DFT results

amorphous InGaZnO4, O atom (bonded to 2 In, 1 Ga and 1 Zn; 3.65 Å from the defect) at an O vacancy holding one H (charge -1; as H on metal; the missing O was bonded to 1 In and 2 Ga; nearest metals Ga at 1.5 Å, Zn at 1.6 Å, Zn at 2.3 Å, Ga at 2.5 Å and Ga at 3.0 Å); r²SCAN (remark: not checked against measurements; a learned potential made the glass; metals trap two of the electrons, and in HSE06 such forms are almost never as stable as charge +1; without the cell's charged background, about 0.2 eV higher per unit of positive charge; with the core hole its sign may differ); initial-state oxygen 1s core-electron binding energy minus its mean value in the film without defects 0.06 eV; initial-state O 1s core-level shift (CLS) from the same atom's binding energy in the pristine structure 0.10 eV